DFT results

hexagonal germania, Si-vacancy pair (Si_Ge–V_Ge) | r2SCAN (remark: Si_Ge–v_Ge(0) has rearranged away from the named sites; the host may rearrange around Si_Ge–v_Ge(0); Si_Ge–v_Ge can rearrange into a lower defect; v_Ge can rearrange into a lower defect) | binding energy of the complex ((Si_Ge–V_Ge)^{0} formed from Si_Ge^{0} + V_Ge^{0}, isolated defects minus complex): 0.35 eV
monoclinic HfZrO4 (HZO) (Pc), Al-H pair (Al_Hf–H_i), an ordered alloy | r2SCAN | binding energy of the complex ((Al_Hf–H_i)^{1+} formed from Al_Hf^{0} + H_i^{1+}, isolated defects minus complex): 0.27 eV | binding energy of the complex ((Al_Hf–H_i)^{0} formed from Al_Hf^{1-} + H_i^{1+}, isolated defects minus complex): 0.76 eV | binding energy of the complex ((Al_Hf–H_i)^{2-} formed from Al_Hf^{1-} + H_i^{1-}, isolated defects minus complex): 0.00 eV
alpha-gallium(III) nitride, Mg-vacancy pair (Mg_Ga–V_Ga) | HSE06 (remark: the host may rearrange around Mg_Ga–v_Ga(0); Mg_Ga–v_Ga can rearrange into a lower defect) | binding energy of the complex (neutral pair from neutral constituents, isolated defects minus complex): 1.12 eV
m-zirconium dioxide, Hf-vacancy pair (Hf_Zr–V_Zr) | r2SCAN (remark: Hf_Zr–v_Zr can rearrange into a lower defect; v_Zr can rearrange into a lower defect) | binding energy of the complex ((Hf_Zr–V_Zr)^{4-} formed from Hf_Zr^{0} + V_Zr^{4-}, isolated defects minus complex): 0.08 eV
quartz (silicon dioxide) (P3_221), C-Li pair (C_O–Li_i) | PBE0 (remark: C_O–Li_i(+1) is lower with its parts further apart) | binding energy of the complex ((C_O–Li_i)^{1+} formed from C_O^{0} + Li_i^{1+}, isolated defects minus complex): -0.20 eV
InGaZnO4 (P2/m), Ga on Zn's site next to a vacancy of In, an ordered alloy | HSE06 (remark: Ga_Zn–v_In can rearrange into a lower defect) | binding energy of the complex ((Ga_Zn–V_In)^{1-} formed from Ga_Zn^{1+} + V_In^{2-}, isolated defects minus complex): 0.76 eV | binding energy of the complex ((Ga_Zn–V_In)^{2-} formed from Ga_Zn^{1+} + V_In^{3-}, isolated defects minus complex): 0.96 eV
anatase (titania), Al-N pair (Al_Ti–N_O) | HSE06 (remark: Al_Ti–N_O(+6) may not be converged) | binding energy of the complex (Fermi energy at mid-gap, isolated defects minus complex): 1.06 eV
cubic gallium(III) arsenide, Mg-O pair (Mg_Ga–O_As) | HSE06 (remark: the host may rearrange around O_As(-1)) | binding energy of the complex (Fermi energy at the conduction band edge, isolated defects minus complex): 0.81 eV